With r2SCAN with HSE06 band edges, we obtain for interstitial Sr in Ba3SrO4 (Cmmm) (in the growth that favours it most) (remark: further charges may be stable) a formation energy with the Fermi level at midgap of 0.84 eV.
With r²SCAN, we obtain for the 193Ir Mössbauer spectrum of Zr5IrZn4 (P4/mmm) an iridium quadrupole splitting Δ of -2.81 mm/s, a principal component of the electric field gradient at the iridium site of -18.2 ×10²¹ V/m² and an Ir-site field-gradient asymmetry parameter of 0.00.
With r²SCAN, we obtain for Cs2PtTeO6 (P-3m1, No. 164) (T = 300 K) a 100 × τ_4ph⁻¹/τ_total⁻¹ for heat-carrying modes of 19.
Calculations on Y3Si5 on AlGaN2(0001) with r²SCAN yield an interface energy of 0.28 J m-2.
With r2SCAN with HSE06 band edges, we obtain for an aluminum-for-germanium substitution in LiNbO3-type zinc metagermanate (R3c, No. 161) (in the growth environment that most promotes this defect) a formation energy with the Fermi level at midgap of 0.67 eV.
Calculations on TaNbRhIr (I-4m2) with r²SCAN yield a magnitude of CQ(Nb) of 2.77 MHz, a Nb NQR frequency ν_NQR (highest line) of 0.461 MHz, a principal component of the electric field gradient at the iridium site of 0.86 ×10²¹ V/m² and an Ir-site field-gradient asymmetry parameter of 0.00.
With r²SCAN, we obtain for the 193Ir Mössbauer spectrum of Zr3IrS (Cmcm, No. 63) an iridium quadrupole splitting Δ of 5.23 mm/s, a principal component of the electric field gradient at the iridium site of 31.8 ×10²¹ V/m² and an Ir-site field-gradient asymmetry parameter of 0.65.
With r²SCAN, we obtain for ErNi2Ge2 (I4/mmm, No. 139) a CIELAB a* (+ red, − green) of 3 and a CIELAB yellow-blue coordinate b* of -2.
Calculations on BaFeB (P4/nmm, No. 129) with r2SCAN+rVV10 yield a principal component of the electric field gradient at the boron site of 1.27 ×10²¹ V/m², a B-site field-gradient asymmetry parameter of 0.00, a magnitude of CQ(B) of 1.24 MHz and a B NQR frequency ν_NQR (highest line) of 0.622 MHz.
Calculations on a copper-for-aluminum substitution in Al50N50 glass with HSE06 (remark: this method missed its lab check in oxides; a learned potential made the glass; only 3 of 6 sites gave a value) yield a spread (1σ) across sites of the vertical defect level above Ev for charge -1 to 0 of 0.24 eV.
Calculations on Tl2NiI2Cl2 (Fmmm, No. 69) with HSE06 yield a size of the largest magnetic moment inside any nickel atomic sphere of 1.64 μ_B.
With r²SCAN, we obtain for La5Zn2Ga (I4/mcm, No. 140) a Ga-site field-gradient asymmetry parameter of 0.00.
With r²SCAN, we obtain for RbVO2(IO3)2 (P-1, No. 2) an RMS atomic displacement (Rb, a axis, 298 K) of 0.151 Å, a √⟨u_b²⟩ of Rb at 298 K of 0.155 Å, an rms thermal displacement of Rb atoms parallel to c at 298 K of 0.155 Å, an RMS atomic displacement (V, a axis, 298 K) of 0.090 Å, a √⟨u_b²⟩ of V at 298 K of 0.115 Å and an rms thermal displacement of V atoms parallel to c at 298 K of 0.126 Å.
Calculations on BaSrZn (I4mm, No. 107) with r²SCAN yield a principal component of the electric field gradient at the barium site of -2.77 ×10²¹ V/m², a Ba-site field-gradient asymmetry parameter of 0.00, a magnitude of CQ(Ba) of 15.8 MHz, a Ba NQR frequency ν_NQR (highest line) of 7.90 MHz, a principal component of the electric field gradient at the strontium site of 1.76 ×10²¹ V/m² and a Sr-site field-gradient asymmetry parameter of 0.00.
With r2SCAN with HSE06 band edges, we obtain for a fluorine-for-oxygen substitution in Cd5OS4 (I-4m2, No. 119) (in the growth environment that most promotes this defect) (remark: further charges may be stable) an E_form at the VBM (q = 0) of 0.02 eV.
Calculations on electrons in Ba5Hf4S13 (I4/mmm, No. 139) with r2SCAN+SOC (remark: The undoped crystal's own electrons and holes change the coefficient by 10 μV/K or more up to 10¹⁸ per cm³ at 900 K, and the second set's often at heavier doping and lower temperature too. Those values hang on the gap, and on giving electrons and holes the same relaxation time. r2SCAN usually makes a gap too narrow. HSE06 gives these bands a gap of 1.37 eV) yield a max. power factor/τ (Seebeck magnitude ≥ 100 μV/K, T = 900 K) of 19 ×10¹⁰ W/(m K² s).